Within GGA-PBE, MnTiP2 (space group P-3m1) is found to have an electronic DOS in a window of about ±0.4 eV centered on the Fermi energy of 0.710 states/eV per atom, a spin polarisation in the vicinity of the Fermi level of -13.05 % and a largest single-site spin moment (m$_{max}$) of 2.266 μ_B.
Within GGA-PBEsol, neutral interstitial lithium in rocksalt ScN (space group Fm$\bar{3}$m, #225) (32-atom supercell) is found to have an electronic DOS in a window of about ±0.4 eV centered on the Fermi energy of 0.078 states/eV per atom.
In substituting for Si (next to 2 Co, 2 Ni and 6 Si) in CoNi4Si10 (space group Immm) (10% In) was studied in r2SCAN+rVV10 (remark: doubtful: the average over energy may be far from the value at the Fermi level itself, and can even change the other way), where its electronic DOS in a window of about ±0.4 eV centered on the Fermi energy equals 0.195 states/eV per atom.
Al substituting for Co (site 4 of 4) in Ti2TaCo9 (space group P4/mmm) (11.1% Al) was studied in GGA-PBE, where its electronic DOS in a window of about ±0.4 eV centered on the Fermi energy equals 1.006 states/eV per atom.
Al substituting for Si (site 1 of 4) in GeSi4C4Sn (space group Cm) (1 in 12) was studied in optB86b-vdW, where its electronic DOS in a window of about ±0.4 eV centered on the Fermi energy equals 0.056 states/eV per atom.
Within PBEsol+D3(BJ), substitutional oxygen on the nitrogen site in monoclinic B$_{2}$NAs (space group C2/m, #12) (ε$_{biaxial}$ = +3%, strain plane (010) in the ordered-cell basis, O doping level 25%) (remark: doubtful: the k-mesh, or the interpolation on it, may be too coarse) is found to have an electronic DOS in a window of about ±0.4 eV centered on the Fermi energy of 0.109 states/eV per atom.
monoclinic Ti$_{5}$CP$_{4}$ (space group C2/m, #12) was studied in GGA-PBEsol, where its electronic DOS in a window of about ±0.4 eV centered on the Fermi energy equals 0.549 states/eV per atom.
Within GGA-PBEsol, a substitutional manganese dopant in face-centered cubic Pt (1 in every 27 substituted) (remark: doubtful) is found to have an electronic DOS in a window of about ±0.4 eV centered on the Fermi energy of 1.371 states/eV per atom and a spin polarisation in the vicinity of the Fermi level of 4.84 %.
A neutral Cu vacancy (next to 4 Al and 8 Pt) in Pt5AgCu3Al3 (space group P2/m) (24-atom cell) was studied in GGA-PBEsol, where its electronic DOS in a window of about ±0.4 eV centered on the Fermi energy equals 0.243 states/eV per atom.
B2 TiRu (space group Pm$\bar{3}$m, #221) was studied in GGA-PBEsol, where its electronic DOS in a window of about ±0.4 eV centered on the Fermi energy equals 0.293 states/eV per atom.
Within GGA-PBE, monoclinic ordered Sn$_{0.75}$Si$_{1.25}$C (space group Pm, #6) is found to have an electronic DOS in a window of about ±0.4 eV centered on the Fermi energy of 0.286 states/eV per atom.
monoclinic Hf$_{3}$ZrC$_{2}$N$_{2}$ (space group Pm, #6) was studied in LDA, where its electronic DOS in a window of about ±0.4 eV centered on the Fermi energy equals 0.223 states/eV per atom.
Within LDA, a neutral Zr vacancy (site 1 of 2) in Zr4CrN5 (space group Immm) (30-atom cell) (remark: doubtful: the run may have ended in a false, metastable or unconverged electronic or spin state) is found to have an electronic DOS in a window of about ±0.4 eV centered on the Fermi energy of 0.615 states/eV per atom, a total spin moment per cell of 0.015 μ_B and a largest single-site spin moment (m$_{max}$) of 0.015 μ_B.
Within GGA-PBEsol, Ca3LaIn4 (space group I-4m2) is found to have an electronic DOS in a window of about ±0.4 eV centered on the Fermi energy of 0.561 states/eV per atom and a formation energy referenced to the I4/mmm phases of CaIn and LaIn of -1.836 meV per atom.
Substitutional germanium on the antimony site (site 2 of 2) in trigonal Ga$_{3}$AsSb$_{2}$ (space group P3m1, #156) (x_Ge = 12.5%) was studied in LDA, where its electronic DOS in a window of about ±0.4 eV centered on the Fermi energy equals 0.140 states/eV per atom.
tetragonal Zn$_{4}$ZrSb$_{2}$As$_{2}$ (space group P4/mmm, #123) was studied in GGA-PBEsol, where its electronic DOS in a window of about ±0.4 eV centered on the Fermi energy equals 0.293 states/eV per atom.
Within r²SCAN, Pd2GeSi (space group Pm) is found to have an electronic DOS in a window of about ±0.4 eV centered on the Fermi energy of 0.260 states/eV per atom.
orthorhombic VCrB$_{4}$ (space group Immm, #71) was studied in optB86b-vdW, where its electronic DOS in a window of about ±0.4 eV centered on the Fermi energy equals 0.493 states/eV per atom.
The point defect V_C^{0} in CN2Nb2W (space group P3m1, No. 156) (24 atoms/cell) was studied in r²SCAN, where its electronic DOS in a window of about ±0.4 eV centered on the Fermi energy equals 0.320 states/eV per atom.
Within r²SCAN, a neutral platinum vacancy (next to 2 Ge and 4 Si) in orthorhombic ordered PtGe$_{0.5}$Si$_{0.5}$ (space group Pmma, #51) (32-atom supercell) is found to have an electronic DOS in a window of about ±0.4 eV centered on the Fermi energy of 0.210 states/eV per atom.
A neutral silver-on-cadmium antisite defect in cubic LiAg$_{2}$Cd (space group Fm$\bar{3}$m, #225) (32-atom supercell) was studied in LAK, where its electronic DOS in a window of about ±0.4 eV centered on the Fermi energy equals 0.298 states/eV per atom.
Within GGA-PBE, awaruite (Ni$_{3}$Fe) is found to have an electronic DOS in a window of about ±0.4 eV centered on the Fermi energy of 0.851 states/eV per atom, a spin polarisation in the vicinity of the Fermi level of -59.58 %, a G$_{H}$ of 98.64 GPa, a Young's modulus E in the Hill approximation of 253.7 GPa, a c$_{11}$ of 279.6 GPa and a c$_{12}$ of 156.4 GPa. In the lab, it shows a C11 of 246 GPa (298 K) and a C12 of 148 GPa (298 K).
orthorhombic Nb$_{2}$WVO$_{8}$ (space group Cmm2, #35) was studied in r²SCAN (remark: not the ground state), where its electronic DOS in a window of about ±0.4 eV centered on the Fermi energy equals 0.244 states/eV per atom, its spin polarisation in the vicinity of the Fermi level equals 28.67 % and its largest single-site spin moment (m$_{max}$) equals 1.582 μ_B.
A neutral Se vacancy (next to 3 Mo) in NbMoSe4 (space group P-6m2) (24-atom cell) was studied in GFN1-xTB (tight binding) (remark: doubtful: it relaxed to a cell whose proportions differ from the given one's by over 8%), where its electronic DOS in a window of about ±0.4 eV centered on the Fermi energy equals 0.642 states/eV per atom.